Computed values

crystal  system  theory  remark  energy of the final state relative to the neutral site alone and H2S in the gas [eV]
ordinary bond between two Si atoms near the SiO₂/Si(001) boundary in model 3  1.6 Å into the Si from interface 1, total charge 0, reaction: Si-Si + H2S → Si-SH + H-Si  hybrid DFT (HSE06)  one path at one site in one model; an end point may not be fully relaxed; the products have a lower arrangement; not checked against measurements  2.08